KHI2 [I4/mcm] by SevenNet-0 (machine-learned potential) => atomic volume 39 Å³ per atom
CuAgGe2N2O2 [Pm] by DFT (r2SCAN) => total (electronic + ionic) dielectric constant 8
ReRhCoSi [F-43m], on the lattice of MnRhCoSi by hybrid DFT (HSE06) => calculated bandgap 0.0 eV
potassium thallium indium oxide K3Tl2InO6 [#12] by MACE-MPA-0 (machine-learned potential) => Hill shear modulus 31.72 GPa, polycrystalline Young's modulus (Hill) 82.98 GPa, isotropic Poisson ratio (VRH) 0.308, vL (polycrystal) 4.230 km s⁻¹, shear sound speed (polycrystalline) 2.228 km s⁻¹, Debye temperature ΘD from the average sound velocity 294.6 K